## HfZrVS$_6$ in P3m1
DFT (PBEsol) results
remark: doubtful: it includes the strain energy of another functional's geometry
enthalpy of formation: -1.39 eV atom⁻¹

## Cu3Au-type TiPt$_3$
DFT (PBEsol) results
enthalpy of formation: -0.88 eV atom⁻¹

## CoNiSi$_2$ in Pmn2$_1$
r2SCAN+rVV10 results
remark: doubtful: it includes the strain energy of another functional's geometry
enthalpy of formation: -0.48 eV atom⁻¹

## Sn2Si4CGe5 in P1
DFT (PBE) results
remark: doubtful: it relaxed to a cell whose proportions differ from the given one's by over 8%
enthalpy of formation: 0.18 eV atom⁻¹

## Ba$_2$TiPbO$_6$ in Fm$\bar{3}$m
DFT (PBE) results
enthalpy of formation: -2.34 eV atom⁻¹

## K$_6$NiO$_4$ in P6$_3$mc
PBE+U results
enthalpy of formation: -1.27 eV atom⁻¹

## LiAgTa$_2$O$_6$ in R3
DFT (PBE) results
enthalpy of formation: -2.34 eV atom⁻¹

## MgOsO$_3$ in R$\bar{3}$
DFT (PBE) results
enthalpy of formation: -1.51 eV atom⁻¹

## rock salt zinc(II) oxide in Fm$\bar{3}$m
DFT (PBE) results
remark: doubtful: it includes the strain energy of another functional's geometry
enthalpy of formation: -1.27 eV atom⁻¹
experiment: ZnO (zincite, P63mc): formation enthalpy = -83.7 kcal/mol (298 K)

## ordered Hf$_{0.25}$Zr$_{0.75}$S$_2$ in Amm2
MACE-MPA-0+D3(BJ) (machine-learned potential) results
enthalpy of formation: -1.46 eV atom⁻¹

## LaGaSe$_3$ in Pm$\bar{3}$m
PBE+D3(BJ) results
remark: doubtful: it includes the strain energy of another functional's geometry
enthalpy of formation: -0.92 eV atom⁻¹

## ordered Ba$_{0.5}$Sr$_{0.5}$Zr$_{0.5}$Ti$_{0.5}$O$_3$ in Pmm2
DFT (PBEsol) results
enthalpy of formation: -3.31 eV atom⁻¹